Calculated properties

Formula & Case & Method & Remark & Isotropic component of the germanium-73 hyperfine tensor [MHz] & ⁷³Ge axial hyperfine parameter b (defined by A∥ = a + 2b) [MHz] \\
\hline
rutile GeO$_{2}$ & nitrogen–aluminum defect pair (N$_\text{O}$–Al$_\text{Ge}$), charge +1, spin 1/2, about C1 symmetry, nucleus: Ge with 5 O at 1.84 to 1.92 Å and 1 N at 1.94 Å, 1.94 Å from the atom with the most spin & PBEsol on HSE06 geometries & this charge is never the stable one; the isotropic part lacks core polarization & 13.8 & 0.31 \\